Computed values

PdAu3In (No. 63), (010) face, 10.7 Å slab by DFT-HSE06 → calculated band gap 0.00 eV
ordered GaP0.5As0.5, (0001)-oriented slab, ≈13-Å-thick layer by DFT-r2SCAN → calculated band gap 0.00 eV